We ran transition-state theory on ωB97M-V//r2SCAN+rVV10 on tetrakis(dimethylamido)zirconium adsorbed on amorphous SiO2 with 4.1 OH per nm² (1.45 nm² cell, gas at 10 Pa) (remark: not checked against measurements; one patch of a glass that a learned potential made; the slab has a lower form) and found that its log10 of the equilibrium fractional coverage by the intact molecule, ignoring reactions (250 °C) is -5.5.